Calculated properties

At the r²SCAN level, CoGe2Mn2 [P2_1/m, no. 11] shows a calculated band gap of 0.00 eV.

According to r²SCAN, CuAlB4 [P6/mmm] has a calculated band gap of 0.00 eV.

According to r2SCAN+rVV10, AsIr2SbTe2 [P2_1, no. 4] has a calculated band gap of 0.86 eV.

At the r2SCAN+rVV10 level, AlCY3 [Pm-3m, no. 221] shows a calculated band gap of 0.00 eV.

At the HSE06 level, As2CsNaO6 [C2, no. 5] shows a calculated band gap of 5.52 eV.

At the HSE06 level, LiAlTe2 [I-42d] shows a calculated band gap of 3.09 eV.

At the HSE06 level, Be4PO2N3 [Cmc21] shows a calculated band gap of 7.23 eV.

According to PBE, La2PbPd2 [P4/mbm, no. 127] has a calculated band gap of 0.00 eV.